{"formula": "α-cristobalite SiO2(101) with 4.9 single silanols per nm²", "case": "band of the bend of CH bonded to two C and Ir (the highest in wavenumber of 5 such; 3 modes per cell) at the reacting site after the step O-H* + Ir(MeCp)(chd) → O-Ir(chd)* + MeCpH (chd = 1,3-cyclohexadiene), 1.6 nm² cell", "xc": "r2SCAN+rVV10", "remark": "such values missed their lab check in r2SCAN+rVV10; the product may have lower forms", "position of the band's lowest-lying mode in the harmonic approximation [cm-1]": 1084, "harmonic wave number of the uppermost mode in the band [cm-1]": 1144}